Simulation summary

Formula, Space group, Case, Functional, Remark, Result
Sr2La2O5, #166, -, "r²SCAN, of the electrons alone, at long wavelengths", -, birefringence Δn 0.058; refractive index 1.994
Nb5Al3, #140, -, r2SCAN meta-GGA, -, average volume per atom 17.2 Å3/atom
Ta2TeS3, #44, -, r2SCAN meta-GGA, the magnetic order is undecided, site magnetic moment (max.) 0.34 μ_B; absolute spin polarisation at the Fermi level 9 %
Cu2ZnSnTe2Se2, #1, -, r²SCAN+rVV10, -, average volume per atom 25.4 Å3/atom
NdGaSb2, I-42d, -, r2SCAN meta-GGA, -, bulk modulus B_0 65 GPa
SmCo2Si2, I4/mmm, -, GGA-PBEsol, -, average energy of a set of vacancies 2.34 eV
Zr4N5, #12, -, r2SCAN meta-GGA, -, shear modulus of elasticity 123 GPa; Young's modulus of elasticity 311 GPa
Ag2MgSiS4, Pc, "ion: Ag, by: vacancy, directions: 3", "HSE06 (on a learned potential's structures, which DFT didn't relax again where its forces were small, with any size correction from that potential's own relaxations, and in HSE06's lattice)", -, E_m(V_Ag) for 3D percolation (HSE06) 0.559 eV
SnGe2O6, C2/c, -, r2SCAN meta-GGA, -, ion-clamped dielectric constant 3.29; frequency of the lowest-lying optic mode at the zone centre 73 1/cm; wavenumber of the highest vibrational mode at the Brillouin zone center with TO–LO splitting 1005 1/cm
Na4(AsO4)(OH), #62, atoms: as cut, G₀W₀@r²SCAN, -, bandgap calculated with G0W0 7.41 eV
Zr2CO, R-3m, -, r2SCAN meta-GGA, -, shear modulus of elasticity 121 GPa; Young's modulus of elasticity 304 GPa
RbNi5As3, #63, -, r2SCAN meta-GGA, -, elongation of the equilibrium morphology 1.14; ECS flatness 1.14; relative area of the most exposed facet family in the Wulff construction 18 %; area-averaged γ of the equilibrium crystal shape (ECS) 0.898 J m-2; formation energy at a particle size of 5 nm -0.208 eV/atom; sphericity (Wulff construction) 0.95